Computed values

hybrid DFT (HSE06) predicts that an N vacancy near the interface of SiO2 on GaN(1-100) (1.8 Å into the GaN from interface 2, at a site bonded to 4 Ga) (remark: one site in one model; a metastable level; the defect moves or rebonds away from this site; its rebonding leaves an atom further out short of a bond; not converged with the cell's size; a charge may be bound only by the small cell; this method missed its lab check) has a transition level above valence band of GaN (+3/+2) of 1.81 eV, a transition level below conduction band of GaN (+3/+2) of 1.40 eV, a transition level above valence band of amorphous SiO2 (+3/+2) of 3.08 eV and a transition level below conduction band of amorphous SiO2 (+3/+2) of 4.39 eV.
DFT (r2SCAN) gives interstitial H near the Al₂SiO₅/GaN(0001) interface (N-face (0001̄) GaN/amorphous Al₂SiO₅ interface 2, 2.3 Å on the a-Al₂SiO₅ side, bonded to 2 O in charge state +1, to 1 Al in charge state -1) (remark: one site in one model; the same calculation in HSE06 missed its lab check) a transition level above valence band of GaN (+1/-1) of 2.05 eV.